When Sb$_{2}$O$_{3}$ (P2$_{1}$/m) (pressurized to 4 GPa) is calculated with r2SCAN+D3(BJ), the conduction-band effective mass is 0.61 mₑ.
When SrCrO$_{4}$ (Pnma) is calculated with LAK, the conduction-band effective mass is 4.79 mₑ.
We ran OFR2 on Rb2SnCl4I2 (I4/mmm) and found that its conduction-band effective mass is 0.38 mₑ.
We ran HSE06+D3(BJ) on C$_{6}$H$_{3}$F$_{3}$ (C2/c) (pressurized to 6 GPa) and found that its conduction-band effective mass is 2.68 mₑ.
We ran PBEsol on K3AsP2 (C2/c) and found that its conduction-band effective mass is 1.39 mₑ.
We ran HSE06 on h-WO$_{3}$ (P6/mmm) (sheared by +2.25% between the [1-100] and [0001] axes) and found that its conduction-band effective mass is 0.28 mₑ. As measured, unstrained WO3 (P21/c) has an electron mass of 0.9 m_e (298 K, approximate value).
We ran r2SCAN on CHP$_{5}$O$_{3}$ (Cc) and found that its conduction-band effective mass is 0.85 mₑ.
We ran PBEsol on Sb$_{7}$O$_{5}$F$_{11}$ (C2) (pressurized to 5 GPa) (remark: doubtful) and found that its conduction-band effective mass is 1.18 mₑ.
We ran LAK on Sn3O4 (P21/c) (+1.5% uniaxial strain along [001]) and found that its conduction-band effective mass is 0.54 mₑ.
When C8H8N2O2 (C2/c) (at 1.5 GPa) is calculated with HISS, the conduction-band effective mass is 1.46 mₑ.
We ran PBEsol on Cs$_{3}$PSeS$_{2}$ (Cc) and found that its conduction-band effective mass is 0.62 mₑ.
When Ga$_{2}$AlP$_{3}$ (Cm) is calculated with PBEsol+D3 (remark: doubtful), the conduction-band effective mass is 0.33 mₑ.
When Cu2HgSiS2TeSe (P1) (-4.5% biaxial strain in the (001) plane, other dimensions held) is calculated with optPBE-vdW, the conduction-band effective mass is 0.13 mₑ.
We ran PBEsol on Ba$_{2}$HfZrF$_{12}$ (C222) (under biaxial strain of +1.5% in the (100) plane, other dimensions fixed) (remark: doubtful) and found that its conduction-band effective mass is 8.08 mₑ.
We ran rev-vdW-DF2 on As2S2Se (R-3m) (-0.75% biaxial strain in the (0001) plane) and found that its conduction-band effective mass is 0.17 mₑ.
When InGa$_{7}$Se$_{5}$S$_{3}$ (P3m1) (pressurized to 4.5 GPa) is calculated with rev-vdW-DF2, the conduction-band effective mass is 0.46 mₑ.
We ran PBEsol on NaInHfF$_{6}$ (P312) ((10-10) plane strained biaxially by +3%) and found that its conduction-band effective mass is 0.73 mₑ.
When cubic ordered Ba₀.₅Sr₀.₅HfO₃ (Fm-3m) is calculated with LDA, the conduction-band effective mass is 0.45 mₑ.
We ran rev-vdW-DF2 on BiSeI (P2$_{1}$/m) ((100) plane strained biaxially by -0.5%) and found that its conduction-band effective mass is 0.21 mₑ.
When C$_{10}$H$_{8}$Br$_{2}$Cl$_{2}$P$_{2}$Pt (P-1) is calculated with r2SCAN, the conduction-band effective mass is 1.10 mₑ.
We ran r2SCAN on ramsdellite-type TiO$_{2}$ (+3% strain along [010], no Poisson relaxation) and found that its conduction-band effective mass is 2.70 mₑ. As measured, unstrained TiO2 (anatase, I41/amd) has an electron mass of 1 m_e (smallest effective mass, slightly oxygen-deficient).
When Ca$_{2}$AlNbO$_{6}$ (Fm-3m) is calculated with rSCAN, the conduction-band effective mass is 0.86 mₑ.
We ran rVV10 on C$_{3}$F$_{5}$AuClN (P2$_{1}$/m) and found that its conduction-band effective mass is 1.46 mₑ.
When ordered Al$_{0.625}$Ga$_{0.375}$N (C222) (-1.5% [100] uniaxial strain) is calculated with r2SCAN, the conduction-band effective mass is 0.34 mₑ.